Calculated properties

Task: estimate the r2SCAN+rVV10 result for the reaction Zr* + 4 F* + 2 Hacac(g) → ZrF2(acac)2(g) + 2 HF(g) at the added Zr atom (originally bonded to 6 F) on β-ZrF4(100) slab with one ZrF4 unit added (periodic surface cell, 1.54 nm² in area) (remark: this method missed its lab check on which materials etch).
Answer: overall reaction energy per atom removed 1.60 eV

Task: estimate the rev-vdW-DF2//r2SCAN+rVV10 result for the etch reaction SnF4(s) + 4 HCl(g) → SnCl4(g) + 4 HF(g) of SnF4 in its bulk form [I4/mmm] (remark: only r2SCAN+rVV10 has a lab check's verdict).
Answer: overall reaction energy per atom removed -0.01 eV

Task: estimate the rev-vdW-DF2//r2SCAN+rVV10 result for the reaction Al* + 3 F* + 2 H(Me2amd)(g) → Al vacancy + AlF(Me2amd)2(g) + 2 HF(g) (Me2amd = N,N'-dimethylacetamidinate) at a top Al atom (originally bonded to 3 O and 3 F) on surface-fluorinated α-Al2O3(0001), 15.3 F nm⁻² (periodic surface cell, 1.37 nm² in area) (remark: r2SCAN+rVV10 missed its lab check on which materials etch).
Answer: overall reaction energy per atom removed 4.25 eV

Q: What does rev-vdW-DF2//r2SCAN+rVV10 give for the reaction Hf* + 4 F* + 3 CH4(g) → Hf vacancy + HfF(CH3)3(g) + 3 HF(g) at a top Hf atom (originally bonded to 5 F and 1 O) on amorphous HfO2 surface with an F coverage of 6.7 nm⁻² (periodic surface cell, 1.19 nm² in area) (remark: r2SCAN+rVV10 missed its lab check on which materials etch; one patch of a glass that a learned potential made; the surface is metastable, as it has a lower form)?
A: The overall reaction energy per atom removed is 10.46 eV.

Q: What does rev-vdW-DF2//r2SCAN+rVV10 give for the etch reaction NiCl2(s) + HCOOH(g) → NiCl(HCOO)(g) + HCl(g) of NiCl2 in its bulk form [R-3m] (remark: only r2SCAN+rVV10 has a lab check's verdict)?
A: The overall reaction energy per atom removed is 2.46 eV.

Q: What does r2SCAN+rVV10 give for the etch reaction LaF3(s) + 2 iPrOH(g) → LaF(OiPr)2(g) + 2 HF(g) of LaF3 in its bulk form [P-3c1]?
A: The overall reaction energy per atom removed is 5.85 eV.

Q: What does ωB97M-V//r2SCAN+rVV10 give for the etch reaction ZrF4(s) + 3 NH3(g) → ZrF(NH2)3(g) + 3 HF(g) of ZrF4 in its bulk form [C2/c] (remark: only r2SCAN+rVV10 has a lab check's verdict)?
A: The overall reaction energy per atom removed is 6.37 eV.

Task: estimate the ωB97M-V//r2SCAN+rVV10 result for the reaction Ga* + 3 F* + 2 PMe3(g) → Ga vacancy + GaF3(PMe3)2(g) at a top Ga atom (originally bonded to 3 F and 2 O) on fluorinated β-Ga2O3(010) with 11.6 F/nm² (periodic surface cell, 1.37 nm² in area) (remark: not checked against measurements; the surface is metastable, as it has a lower form).
Answer: overall reaction energy per atom removed 2.52 eV

Task: estimate the r2SCAN+rVV10 result for the reaction Hf* + 4 F* + SiCl4(g) → Hf vacancy + HfF3Cl(g) + SiFCl3(g) at a top Hf atom (originally bonded to 6 F) on HfF4(100) slab (periodic surface cell, 1.52 nm² in area) (remark: this method missed its lab check on which materials etch).
Answer: overall reaction energy per atom removed 3.28 eV

Q: What does rev-vdW-DF2//r2SCAN+rVV10 give for the reaction Zr* + 4 F* + 3 CH4(g) → Zr vacancy + ZrF(CH3)3(g) + 3 HF(g) at a top Zr atom (originally bonded to already come out onto the surface, 6.4 Å from its site, and has 6 F) on fluorinated m-ZrO2(-111), F areal density 18.0 × 10¹⁴ cm⁻² (rebuilt surface structure, A_cell = 1.33 nm²) (remark: r2SCAN+rVV10 missed its lab check on which materials etch; the surface has many rebuilt forms, and lower ones may exist; the surface is metastable, as it has a lower form)?
A: The overall reaction energy per atom removed is 9.30 eV.

Q: What does rev-vdW-DF2//r2SCAN+rVV10 give for the reaction Al* + 3 F* + 3 Sn(acac)2(g) → Al vacancy + Al(acac)3(g) + 3 SnF(acac)(g) at a top Al atom (originally bonded to 5 F) on five-coordinate site of α-AlF3(01-12) (periodic surface cell, 1.92 nm² in area) (remark: r2SCAN+rVV10 missed its lab check on which materials etch)?
A: The overall reaction energy per atom removed is 3.07 eV.

Q: What does HSE06-D3(BJ)//r2SCAN+rVV10 give for the etch reaction LiF(s) + Hhfac(g) → Li(hfac)(g) + HF(g) of LiF in its bulk form [Fm-3m] (remark: only r2SCAN+rVV10 has a lab check's verdict)?
A: The overall reaction energy per atom removed is 1.99 eV.